Computed values

tetragonal Ba₉SrCa₂ in P4/mmm, #123, neutral carbon interstitial, 24-atom host supercell
functional: WC
near-Fermi-level density of states (DOS, window half-width ≈ 0.4 eV): 1.199 states/eV per atom